compound	space group	case	method	remark	electron effective mass m* [m_0]
C5H8Te3	C2/c	at 4 GPa	r2SCAN+rVV10	-	0.45
Ga5Al3Te3Se5	P3m1, trigonal	at a pressure of 2 GPa	DFT (LDA)	doubtful: the result may owe much to the strain of another method's geometry	0.39